HSE06 (partly with r2SCAN force constants) + T-matrix and Boltzmann transport run on 4H-SiC (P63mc), Gd on Si's site, 4H polytype, quasi-cubic (k) Si site, charge -1, no free-carrier scattering, 1e20 defects/cm³ (remark: the same calculation in r2SCAN missed its lab check on dopants that give free carriers; the defect's scattering is probably a little low; from a small supercell, whose images affect the defect strongly) finished: mean phonon-defect scattering rate from the force-constant change alone (2 THz) = 0.68 ns⁻¹, mean phonon-defect scattering rate from the force-constant change alone (3 THz) = 4.4 ns⁻¹, mean phonon-defect scattering rate from the force-constant change alone (4 THz) = 26 ns⁻¹, mean phonon-defect scattering rate from the force-constant change alone (6 THz) = 350 ns⁻¹, mean phonon-defect scattering rate from the force-constant change alone (8 THz) = 120 ns⁻¹, mean phonon-defect scattering rate from the force-constant change alone (12 THz) = 55 ns⁻¹
HSE06 (partly with r2SCAN force constants) + T-matrix and Boltzmann transport run on β-Ga₂O₃ (C2/m), point defect W_{Ga}, octahedral Ga position, defect charge +3, N_defect = 1 x 10^20 cm^-3, carrier scattering of phonons omitted (remark: the same calculation in r2SCAN missed its lab check on dopants that give free carriers; the defect's scattering is probably a little low; the change in the bonds probably reaches beyond the atoms calculated; the longest shear waves are probably too slow) finished: mean phonon-defect scattering rate from the force-constant change alone (1 THz) = 53 ns⁻¹